crystal, case, functional, remark, result
Cl-decorated Σ5 (210)[001] symmetric tilt GB in face-centred cubic Cu, "substituted for Cu, areal solute concentration 7.0 atoms/nm²", r²SCAN + Landauer transport, this method missed its lab check on pure metals' clean boundaries; the solute changed the boundary's structure; the solute may have parted the grains; may not be converged, excess specific resistance relative to the clean boundary 4.88 fΩ m²; area-specific resistance 5.03 fΩ m²; mean probability of electron backscattering at the interface 85.3 %; area-normalized Landauer conductance 0.1698 ×10¹⁵ S/m²
[1-10]-axis Σ11 (332) symmetric tilt CSL boundary with aluminum solute atoms in body-centred cubic molybdenum, "substituted for Mo, areal solute concentration 4.3 atoms/nm²", r²SCAN + Landauer transport, this method missed its lab check on pure metals' clean boundaries; may not be converged, excess specific resistance relative to the clean boundary -0.037 fΩ m²; area-specific resistance 0.877 fΩ m²; mean probability of electron backscattering at the interface 51.4 %; area-normalized Landauer conductance 0.5858 ×10¹⁵ S/m²
interstitial C at the asymmetric 22° grain boundary (10 -9 -1 7)/(5 -11 6 7) in hcp Ru, "site ranked 53 of 101 from the most stable by a learned potential, 0.84 solute atoms per nm²", LAK + Landauer transport, the same calculation in r2SCAN missed its lab check on pure metals' clean boundaries, "excess specific resistance relative to the clean boundary 0.040 fΩ m²; area-specific resistance 0.704 fΩ m²; electron reflection coefficient R (mean), (10 -9 -1 7) side incidence 52.3 %; electron reflection coefficient R (mean), (5 -11 6 7) side incidence 53.4 %; area-normalized Landauer conductance 0.7506 ×10¹⁵ S/m²"
S at the Σ11 (113)[1-10] symmetric tilt grain boundary in fcc Ir, "substituted for Ir, areal solute concentration 1.17 atoms/nm²", r²SCAN + Landauer transport, this method missed its lab check on pure metals' clean boundaries; may not be converged, excess specific resistance relative to the clean boundary 0.059 fΩ m²; area-specific resistance 0.343 fΩ m²; mean probability of electron backscattering at the interface 41.1 %; area-normalized Landauer conductance 1.199 ×10¹⁵ S/m²
interstitial oxygen impurity at the asymmetric Σ75 (3 -4 0)/(2 -11 10) grain boundary with 52.2° misorientation in RuAl (CsCl structure), "site ranked 3 of 127 by stability with a machine-learned interatomic potential (1 = most stable), 0.75 solute atoms/nm²", PBEsol + Landauer transport, the same calculation in r2SCAN missed its lab check on pure metals' clean boundaries, "excess specific resistance relative to the clean boundary 0.11 fΩ m²; area-specific resistance 1.39 fΩ m²; electron reflection coefficient R (mean), (3 -4 0) side incidence 65.4 %; electron reflection coefficient R (mean), (2 -11 10) side incidence 65.5 %; area-normalized Landauer conductance 0.4713 ×10¹⁵ S/m²"
Cu substituting for Ni at the Σ3 (112)[1-10] symmetric tilt grain boundary in CsCl-type NiAl, number of solute atoms per unit GB area = 4.98 nm⁻², LAK + Landauer transport, the same calculation in r2SCAN missed its lab check on pure metals' clean boundaries; may not be converged, excess specific resistance relative to the clean boundary 0.035 fΩ m²; area-specific resistance 0.341 fΩ m²; mean probability of electron backscattering at the interface 26.3 %; area-normalized Landauer conductance 0.7713 ×10¹⁵ S/m²
O-doped Σ9 (221)[1-10] symmetric tilt grain boundary in fcc Rh, "interstitial, 4.62 solute atoms/nm²", r²SCAN + Landauer transport, this method missed its lab check on pure metals' clean boundaries; the solute changed the boundary's structure; may not be converged, excess specific resistance relative to the clean boundary 0.148 fΩ m²; area-specific resistance 0.552 fΩ m²; mean probability of electron backscattering at the interface 55.5 %; area-normalized Landauer conductance 1.005 ×10¹⁵ S/m²